Simulation summary

We ran DFT (r2SCAN) on orthorhombic Y2RuPdZn (space group Imm2) (in the Y2RuNiZn lattice) and found that its calculated band gap is 0.00 eV.

When trigonal GeGaAsSe (space group P3m1) is calculated with DFT (LDA), the volume is 23.4 Å³ per atom.

We ran GAM on trigonal InGa5P3Sb3 (space group P3m1) (at a pressure of 3 GPa) (remark: doubtful: differences from other cells or methods may come from unequal k-meshes, smearings or other settings; without LO-TO splitting) and found that its highest zone-center phonon frequency is 361 cm⁻¹.

When Ba4AgAu3As2P2 (space group Imm2) is calculated with DFT-PBEsol (remark: doubtful: it relaxed to a cell whose proportions differ from the given one's by over 8%), the formation energy is -0.90 eV per atom.

We ran DFT-PBEsol on rhombohedral ordered Mg0.8Cd0.2Te (space group R3m) and found that its lowest optical phonon at the zone centre (negative if imaginary) is 21.72 cm⁻¹, its mean electronic relative permittivity is 6.129, its mean lattice thermal conductivity at 300 K is 5.443 W/(m K), its lattice thermal conductivity across the c axis at 300 K is 6.107 W/(m K), its mean lattice thermal conductivity at 300 K with a single isotope of each element is 5.567 W/(m K) and its long-wavelength refractive index (mean over directions) is 2.476.

When tetragonal Ba4BiTe2I (space group I4/mmm) is calculated with MS-PBEl, the hole mass (harmonic mean over directions) is 0.402 m_e.

When HfTiP (space group P4/nmm) is calculated with MACE-MPA-0 (machine-learned potential), the volume is 16.0 Å³ per atom.

When cubic PdIn (space group Pm-3m) (uniaxial strain ε = -1.6% along [110]) is calculated with DFT (r2SCAN), the lowest optical phonon at the zone centre (negative if imaginary) is 132.2 cm⁻¹.